DFT results

Crystal, Space group, System, Functional, Remark, Result
CoPdAs6, C2/m, -, r2SCAN, doubtful: it includes the strain energy of another functional's geometry, ΔHf -0.24 eV/atom
MgZrNi₂ (010) surface, Amm2, film thickness 8.4 Å, r2SCAN, -, workfunction 3.71 eV
barium telluride (BaTe), Pm3̄m, -, MS2, -, theoretical electronic band gap 0.96 eV
hexagonal vanadium disilicide (112̄0) surface, -, film thickness 7.5 Å, r²SCAN+D3(BJ), -, specific surface energy 2.82 J/m²
LiRuO3, R-3c, "(11-20) surface, 10.1 Å film", r2SCAN, -, specific surface energy 1.09 J/m²
Ti₄VMo, Amm2, -, HISS, -, theoretical electronic band gap 0.00 eV
La₂Cu₃Ge, Fmmm, "neutral lanthanum-site vacancy (next to 8 Cu and 4 Ge), cell size N_atoms = 36", v2-sregTM, -, electronic DOS in a window of about ±0.4 eV centered on the Fermi energy 0.664 states/eV per atom
Ag₉Cu (110) surface, C2/m, film thickness 11.2 Å, HSE06, -, electronic DOS in a window of about ±0.2 eV centered on the Fermi energy 0.252 states/eV per atom
Ge₂Si (101̄0) surface, P3̄m1, H-terminated 13.7 Å slab, r2SCAN, -, theoretical electronic band gap 1.10 eV
Au₄In₂SnSb (100) surface, I4/mmm, film thickness 14.0 Å, MACE-MPA-0 (machine-learned potential), -, specific surface energy 0.32 J/m²
NiAl₅, -, "(110) surface slab, thickness of about 8 Å, with substitution of the outermost Al by Ti", PBEsol, -, workfunction 4.25 eV
Ra₂SrPtO₆ (110) surface, Fm3̄m, film thickness 9.1 Å, PBEsol, -, electronic DOS in a window of about ±0.2 eV centered on the Fermi energy 1.025 states/eV per atom
Be2GeSiP4, I-4, "Sn substituting for P, 1 in 16", r2SCAN, -, energy of substitution 2.51 eV
Nb₂Pd₉Bi, P4/mmm, "scandium incorporated on the niobium sublattice, 1/4 substitution", r²SCAN-L, doubtful: it includes the strain energy of another functional's geometry, energy of substitution -2.31 eV
BaBi₅ (100) surface, Immm, film thickness 7.6 Å, HSE06, -, theoretical electronic band gap 0.00 eV
SrPdP, P213, "(001) surface, 12.7 Å film", BLYP, -, electronic DOS in a window of about ±0.2 eV centered on the Fermi energy 0.408 states/eV per atom
Mn2Al3Si2, Cm, "(010) surface, 4.5 Å film", r2SCAN, doubtful: the cell isn't fully relaxed, workfunction 4.24 eV
LaIrAl₂ (112̄0) surface, R3m, film thickness 10.9 Å, vdW-DF, doubtful: it includes the strain energy of another functional's geometry, specific surface energy 1.24 J/m²
InAl₂Sb₃ (100) surface, C2, film thickness 6.7 Å, r2SCAN, -, VBM depth below vacuum 5.02 eV
In2Al2BAs5, R3m, "(11-20) surface, 8.0 Å film", r²SCAN+D3(BJ)-ATM, -, VBM depth below vacuum 5.23 eV
inverse Heusler Fe₂CoGe, -, "manganese incorporated on the iron sublattice (next to 4 Co and 4 Fe), 1/16 substitution", PBEsol, -, electronic DOS in a window of about ±0.4 eV centered on the Fermi energy 0.645 states/eV per atom; spin polarization around the Fermi energy 9.77 %; net spin magnetization integrated over the cell 39.23 μB; largest local magnetic moment (spin contribution) 2.734 μB
RbKH2I4, I422, -, HSE06, -, bulk modulus 9 GPa
SrBeSbH, P3m1, -, r2SCAN, -, ΔHf -0.73 eV/atom
Ir4CuNi3, Fmm2, -, PET-OMat-S (machine-learned potential), -, transverse sound velocity vt of the polycrystalline aggregate 2.424 km s⁻¹; Debye temperature from elastic constants 344.3 K